DFT results

α-cesium tetraiodocadmate (P2₁/m, monoclinic)
functional: hybrid DFT (HSE06)
calculated smallest direct gap: 3.851 eV

In2Ga4Te3S3 (Cm), +4.5% shear strain between [010] and [001]
functional: optB88-vdW
calculated smallest direct gap: 0.852 eV

Al4InGaP4As2 (Cm)
functional: DFT (r2SCAN)
calculated smallest direct gap: 2.009 eV

In4Se5S3 (Cm), Cm order with 52% unlike pairs
functional: DFT (LDA)
remark: doubtful: the gap is so narrow that the bands may be crossed or inverted
calculated smallest direct gap: 0.136 eV

ordered GaP₀.₄As₀.₂Sb₀.₄ (I-4m2, tetragonal), -3% biaxial strain in the (001) plane, other dimensions held
functional: hybrid DFT (HSE06)
calculated smallest direct gap: 1.185 eV

Ag₇Zr₆F₃₁ (R-3, rhombohedral), +1% uniaxial strain along [11-20], other dimensions held
functional: DFT (PBEsol)
calculated smallest direct gap: 2.668 eV

AlGa4NP4 (R3m), -4.5% biaxial strain in the (0001) plane
functional: hybrid DFT (HSE06)
calculated smallest direct gap: 0.591 eV
energy relative to the unstrained cell: 54.78 meV/atom
mean in-plane stress, positive in tension: -11.35 GPa

monoclinic LaTaO4 (P21/c)
functional: M06-SX
calculated smallest direct gap: 5.699 eV